DFT results

Q: What does HSE06 ΔSCF on r2SCAN geometries give for a Ga atom (neighbours O at 1.81, 1.83, 1.83 and 1.86 Å; nearest metal Zn at 2.75 Å) in In-Ga-Zn oxide (amorphous, 2:1:1 metal atomic ratio) (defect-free, quenched sample 8) (remark: not checked against measurements; a learned potential made the glass)?
A: The ΔBE(Ga 2p) relative to the Ga mean in the defect-free film is -0.46 eV.

Task: estimate the PBEsol ΔSCF on HSE06 geometries result for a Ga atom (bonded to 3 N at 1.93 to 1.96 Å; 1.9 Å from the defect's centre; 4.4 Å into the GaN from the interface) (the lower in binding energy of 2 such) at an N vacancy (charge +1; 3.4 Å into the GaN from the interface) in a stack of SiO2 on GaN(1-100) (remark: atoms' shifts narrowly missed their lab check; one small model of the interface).
Answer: Ga 2p core-level shift relative to the mean binding energy inside defect-free GaN 0.48 eV, gallium 2p chemical shift excluding final-state screening, referred to the average photoemission line inside the GaN without the defect 0.87 eV and core-hole relaxation part of the Ga 2p chemical shift with respect to the mean line inside the defect-free GaN -0.39 eV

Task: estimate the HSE06 ΔSCF on r2SCAN geometries result for the Si–Li complex (Si_As–Liᵢ) in gallium(III) arsenide (charge 0, atom: Ga with 1 Si at 2.42 Å, 3 As at 2.46 to 2.52 Å and 1 Li at 2.80 Å, 2.4 Å from the defect) (remark: such values missed their lab check, which had only other elements; one k-point can split like atoms by about 0.3 eV).
Answer: Ga 2p core-level binding energy shift from the defect-free crystal -0.26 eV

Q: What does r2SCAN ΔSCF give for a Ga atom (with a share of the trapped electrons; neighbours O at 1.88, 1.92 and 1.97 Å; nearest metal In at 2.64 Å; 1.49 Å from the defect) at an O vacancy (charge 0; the missing O was bonded to 1 In and 2 Ga; nearest metals In at 1.4 Å, Ga at 1.5 Å, Ga at 2.5 Å, In at 3.4 Å and Ga at 3.6 Å) in In-Ga-O in the amorphous phase (In:Ga at. ratio 1:5) (remark: not checked against measurements; a learned potential made the glass)?
A: The ΔBE(Ga 2p) relative to the Ga mean in the defect-free film is 0.03 eV.

Q: What does PBEsol ΔSCF on HSE06 geometries give for a Ga atom (bonded to 1 O at 1.88 Å, 2 N at 1.91 Å and 1 F at 1.92 Å; bonded to the added F; 0.8 Å into the Al0.25Ga0.75N from the interface at the Ga face (0001) of Al0.25Ga0.75N) at an N vacancy with added F (charge 0; 0.6 Å into the Al0.25Ga0.75N from the interface at the Ga face (0001) of Al0.25Ga0.75N) in a stack of Al₂O₃/Al₀.₂₅Ga₀.₇₅N(0001) interface (remark: atoms' shifts narrowly missed their lab check; one small model of the interface; the glass has partly ordered)?
A: The EB(Ga 2p, with defect) − EB(Ga 2p, same atom without defect) is 0.53 eV, the Ga 2p core-level shift in the initial-state approximation, with respect to the same atom in the absence of the defect is 0.48 eV and the final-state (screening) contribution to the Ga 2p binding energy shift relative to the same atom in the defect-free structure is 0.05 eV.

Task: estimate the r2SCAN ΔSCF result for a Ga atom (with a share of the trapped electrons; neighbours O at 1.82, 1.88 and 1.94 Å; nearest metal Zn at 2.45 Å; 1.28 Å from the defect) at an O vacancy (charge 0; the missing O was bonded to 1 In, 1 Ga and 2 Zn; nearest metals Ga at 1.3 Å, Zn at 1.8 Å, Zn at 1.9 Å, In at 2.4 Å and In at 3.3 Å) in amorphous In-Ga-Zn oxide (In:Ga:Zn = 2:3:1) (remark: not checked against measurements; a learned potential made the glass).
Answer: ΔBE(Ga 2p) relative to the Ga mean in the defect-free film -0.26 eV

Task: estimate the r2SCAN ΔSCF result for a Ga atom (neighbours O at 1.88, 1.90, 1.98 and 2.01 Å; H at 1.65 Å; nearest metal Ga at 2.95 Å; 1.65 Å from the defect) at an O vacancy holding two H (charge +2; as one H on metal and a hydroxyl; the missing O was bonded to 2 Ga and 1 Zn; nearest metals Zn at 1.7 Å, Ga at 1.8 Å, Ga at 3.1 Å, Ga at 3.3 Å and Ga at 3.3 Å) in Ga-Zn-O in the amorphous phase (Ga:Zn at. ratio 2:1) (remark: not checked against measurements; a learned potential made the glass; includes a lasting rearrangement of the glass; without the cell's charged background, about 0.2 eV higher per unit of positive charge).
Answer: ΔBE(Ga 2p) relative to the Ga mean in the defect-free film 0.02 eV

Q: What does HSE06 ΔSCF on r2SCAN geometries give for Mg on Ga's site next to Te on P's site in zinc-blende GaP (space group F-43m) (charge 0, atom: Ga with 3 P at 2.33 to 2.34 Å and 1 Te at 2.61 Å, 2.6 Å from the defect) (remark: such values missed their lab check, which had only other elements; one k-point can split like atoms by about 0.3 eV)?
A: The Ga 2p core-level binding energy shift from the defect-free crystal is 0.25 eV.